Computed values

* baddeleyite-type HfO2, complex formed by La on the Hf site and H in an interstitial position, charge +1, spin 1/2, about C1 symmetry, nucleus: H with 1 O at 0.98 Å, 1 Hf at 2.33 Å and 1 La at 2.85 Å, part of the defect, 3.95 Å from the atom with the most spin: r2SCAN on HSE06 geometries isotropic ¹H hyperfine coupling a -0.05 MHz, axial ¹H hyperfine coupling b (A∥ = a + 2b) 0.82 MHz, net spin on the atom (in its Voronoi cell) 0.000 electrons
* wurtzite ZnO doped with 41.7% Mg on the cation sites, fully relaxed, single Zn28Mg20O48 SQS: LDA (remark: not checked against measurements) lattice constant a 3.210 Å, lattice constant c 5.105 Å
* gas-phase dissociation Si(vinyl)3⁺ → Si(vinyl)2 + C2H3⁺: ωB97M-V//ωB97X-D3(BJ) (remark: not checked against measurements) dissociation energy at 0 K 5.39 eV
* gas-phase oxidative addition Ru(cymene) + SiH4 → RuH(cymene)(SiH3), cymene: p-cymene: PW6B95-D3(BJ)//ωB97X-D3(BJ) (ωB97X-V for some structures) (remark: the same calculation in ωB97M-V missed its lab check on transition metals' reaction enthalpies) reaction enthalpy at 298 K -225.6 kJ/mol
* gaseous IrF3Cl, name: chlorotrifluoroiridium: r2SCAN-D4//ωB97X-D3(BJ) (remark: not checked against measurements; a ground state's spin is unsure) adiabatic ionization energy 11.36 eV
* cyclo[C(CCH)CHCH(O)CHCHCH]_ads → cyclo[C(CC)CHCH(O)CHCHCH]_ads + H_ads at the molybdenum (111) surface: rev-vdW-DF2 C-H distance in the transition state (breaking bond) 1.44 Å, magnitude of the transition state's imaginary frequency (rigid slab) 896 cm-1, net Bader charge on the adsorbate in the transition state -2.77 e, zero-point correction to the forward barrier -0.15 eV
* gas-phase conversion of TiI4 to Ti(SiH3)I3 via silylation by Si2H6 with release of SiH3I: ωB97M-V//ωB97X-D3(BJ) (remark: not checked against measurements) reaction enthalpy at 298 K 56.6 kJ/mol, Gibbs energy of reaction at 100 °C and 1 bar 48.9 kJ/mol, Gibbs energy of reaction at 200 °C and 1 bar 46.7 kJ/mol, Gibbs energy of reaction at 300 °C and 1 bar 44.6 kJ/mol, Gibbs energy of reaction at 400 °C and 1 bar 42.4 kJ/mol
* CHOH(a) → HCO(a) + H(a) on NiSi(111)-Ni/Si: rev-vdW-DF2 O-H distance in the transition state (breaking bond) 1.28 Å, magnitude of the transition state's imaginary frequency (rigid slab) 1247 cm-1, net Bader charge on the adsorbate in the transition state -1.64 e, zero-point correction to the forward barrier -0.17 eV
* gaseous OsMe4, name: tetramethylosmium: B2GP-PLYP-D3(BJ)//ωB97X-D3(BJ) (remark: not checked against measurements) vertical ionization energy 7.22 eV, adiabatic ionization energy 7.13 eV, adiabatic electron affinity 0.13 eV, anion vertical detachment energy 1.33 eV
* Al3Ta [I4/mmm, no. 139], Ta self-interstitial, Al3Ti-type structure: RPBE (remark: the same calculation in r2SCAN missed its lab check on diffusion in compounds; its lowest form is Ta on Al's site plus Al interstitial) saddle-point energy relative to the unreconstructed defect (along c) 0.69 eV
* the gas-phase ion-pair formation e⁻ + SnF2Cl2 → SnFCl2⁺ + F⁻ + e⁻: B2GP-PLYP-D3(BJ)//ωB97X-D3(BJ) (remark: not checked against measurements) thermochemical threshold energy at 0 K 10.25 eV
* wet-etch step in which HF in water breaks the Si-Ge bond of the SiGe cluster model Si(GeH3)2(OH)-GeH3, 3 additional explicit H₂O, etchant at 1 mol L⁻¹, associative reaction path: ωB97M-V/SMD//B3LYP-D4 (remark: this method missed its lab check) electronic energy of the product complex relative to the separated reactants -123.4 kJ/mol
* a free-standing (11-20) film of 10 cation layers cut from wurtzite (P63mc) AlN, with 1 H2O taken up on each face per 27 Å² cell: r2SCAN+rVV10 (remark: not checked against measurements; sensitive to the arrangement of H; the k-mesh can miss a band edge) electron affinity (from the bulk band edge, mean of both faces) 1.45 eV
* InGaZnO4 (amorphous, quench rate = 3 K/ps), O atom (bonded to 1 In, 1 Ga and 1 Zn; 2.65 Å from the defect) at an O vacancy holding two H (charge +2; as one H on metal and a hydroxyl; the missing O was bonded to 1 In, 1 Ga and 2 Zn; nearest metals Ga at 1.9 Å, Zn at 2.1 Å, Zn at 2.5 Å, In at 2.6 Å and Ga at 3.5 Å): r²SCAN (remark: such values missed their lab check; a learned potential made the glass; includes a lasting rearrangement of the glass) quadrupole coupling C_Q of ¹⁷O 6.23 MHz, field-gradient asymmetry η 0.24
* wurtzite-phase GaN(0001) film with top and bottom WSi2(110) electrodes shorted together, 8 cation planes thick, tetragonal WSi2 strained to fit the film, abrupt single-domain model: PBEsol with a finer k-mesh on r2SCAN+rVV10 geometries (remark: the same calculation in r2SCAN+rVV10 missed its lab check; the electrode is strained by up to 6.1%; an electrode reconstructed; a band edge may be pinned at the Fermi level; includes any change in the interface's bonding) change in the electron barrier on polarization switching (pointing away from the electrode minus toward it) -0.82 eV
* amorphous InGaZnO_x (In/Ga/Zn molar ratio 5/1/3), O atom (bonded to 2 In and 2 Zn; 3.31 Å from the defect) at an O vacancy holding one H (charge +1; as H on metal; the missing O was bonded to 1 Ga and 2 Zn; nearest metals Ga at 1.9 Å, Zn at 2.0 Å, Zn at 2.3 Å, In at 3.0 Å and Ga at 3.4 Å): HSE06 on r2SCAN geometries (remark: such values missed their lab check; a learned potential made the glass) quadrupole coupling C_Q of ¹⁷O 1.77 MHz
* bilayer-stepped 4H-SiC(000-1), otherwise H-saturated, reaction AlCl3(g) → AlCl2* + Cl* (dissociative adsorption; AlCl2 goes to the Si atom and Cl to the C atom) at an atom of a step's edge and a top atom bonded to it (bare Si and bare C), 2.62 nm² supercell: transition-state theory on rev-vdW-DF2//r2SCAN+rVV10 (remark: r2SCAN+rVV10 missed its lab check on barriers) log10 of the rate of crossing the barrier in s⁻¹ (from the gas at 1 Torr, per free site, 1100 °C) 3.2, log10 of the rate of crossing the barrier in s⁻¹ (from the gas at 1 Torr, per free site, 1350 °C) 3.2, log10 of the rate of crossing the barrier in s⁻¹ (from the gas at 1 Torr, per free site, 1600 °C) 3.1, log10 of the rate constant of crossing the barrier in s⁻¹ (from the adsorbed state, 1100 °C) 4.0, log10 of the rate constant of crossing the barrier in s⁻¹ (from the adsorbed state, 1350 °C) 5.5, log10 of the rate constant of crossing the barrier in s⁻¹ (from the adsorbed state, 1600 °C) 6.6
* amorphous InGaZnO_x (In/Ga/Zn molar ratio 2/1/2), In atom (neighbours O at 2.08, 2.09, 2.13, 2.27 and 2.33 Å; nearest metal Zn at 2.93 Å; 2.43 Å from the defect) at an O vacancy (charge +1; the missing O was bonded to 3 In and 1 Ga; nearest metals Ga at 1.8 Å, In at 2.4 Å, In at 2.4 Å, In at 2.5 Å and Ga at 3.6 Å): LAK on r2SCAN geometries (remark: a learned potential made the glass; this form is never the stable one in HSE06) net s spin on the atom (in its PAW sphere) 0.000 electrons, net p spin on the atom (in its PAW sphere) 0.001 electrons, net d spin on the atom (in its PAW sphere) 0.003 electrons
* Ru(0001) bearing 1.0 terrace Cl per nm², etch step *RuCl + *Cl → RuCl2(g) (the Ru is an adatom, and takes Cl from the terrace), 1.01 nm² supercell: r2SCAN+rVV10 (remark: not checked against measurements; the open-shell product is less sure) reaction energy (to the separated products) 5.22 eV, desorption energy of the gaseous product 5.05 eV
* hydroxylated m-ZrO2(-111) slab with 4.5 bridge-bonded OH per nm² of surface, S atom (in CH3S; bonded to C, and to Zr of the surface; accepting an H bond from O) of reacted MeSH (split into CH3S (on Zr) and H (on O)), surface coverage 0.75 nm⁻²: r2SCAN+rVV10 (remark: other products may be lower) bond length S-C 1.82 Å, bond length S-Zr (to the surface) 2.63 Å, hydrogen-bond length from H to its acceptor (accepted from O) 1.94 Å, height above the adsorbate-free surface's top heavy atom 1.4 Å
* dissociation of adsorbed NH3 into adsorbed NH2 and H on Ir(111) at an EtCp precoverage of 1.9 nm⁻², supercell area of 1.61 nm²: harmonic transition-state theory on RPBE//rev-vdW-DF2 log10 of the forward rate constant in s⁻¹ (200 °C) -1.2, log10 of the forward rate constant in s⁻¹ (300 °C) 1.1, log10 of the forward rate constant in s⁻¹ (400 °C) 2.8, log10 of the backward rate constant in s⁻¹ (300 °C, per site at unit coverages) 3.5
* the aqueous cleavage of the Si-H bond of SiF3-H by F⁻, 3 further explicit waters, etchant at 1 mol/L, an alternative to the lowest path found, associative path: LC-ωPBE-D3(BJ)/SMD//B3LYP-D4 (remark: this method missed its lab check; rough, as a constrained structure stands in for a saddle) Gibbs energy barrier at 25 °C (largest rise from the reactants or any minimum reached first) 75.7 kJ/mol
* crystalline germanium (Fd-3m) with 6.8×10²⁰ cm⁻³ of bismuth impurities occupying 1.56% of the lattice sites, regularly spaced neutral dopants, constrained to the pristine r2SCAN cell, no SO coupling, CBM assigned to the L point: TASK on r2SCAN geometries (remark: not checked against measurements; the sampled k-points may miss some valleys) Fermi level above the conduction band edge 0.406 eV
* Br⁻ + SiOF dissociation channel of isolated SiOFBr⁻: ωB97M-V//ωB97X-D3(BJ) (remark: not checked against measurements) dissociation energy at 0 K 2.11 eV